Simulation summary

Formula & Space group & Case & Theory & r_min(Pd–P), charge state q = +2 [Å] & Palladium displacement from the lattice site in the +2 charge state [Å] & r_min(Pd–P), charge state q = +1 [Å] & Palladium displacement from the lattice site in the +1 charge state [Å] & r_min(Pd–P), charge state q = -1 [Å] & Palladium displacement from the lattice site in the -1 charge state [Å] \\
\hline
GaAl3P4 & P-43m & Pd on Al's site, an ordered alloy & DD-RSH-CAM & 2.34 & 0.07 & 2.33 & 0.18 & 2.37 & 0.13 \\